Computed values

amorphous Ga-Zn mixed oxide with a molar Ga-to-Zn ratio of 5:1, Ga atom (bonded to 4 O; 3.37 Å from the defect) at an O vacancy (charge +2; the missing O was bonded to 3 Ga; nearest metals Ga at 2.0 Å, Ga at 2.1 Å, Ga at 2.7 Å, Ga at 2.7 Å and Zn at 3.2 Å)
functional: DFT (r2SCAN)
remark: not checked against measurements; a learned potential made the glass; without the cell's charged background, about 0.2 eV higher per unit of positive charge; with the core hole its sign may differ
initial-state contribution to the Ga 1s binding energy shift from the average over Ga atoms in the defect-free film: -0.31 eV
initial-state Ga 1s core-level binding energy shift relative to the same atom in the defect-free structure: -0.10 eV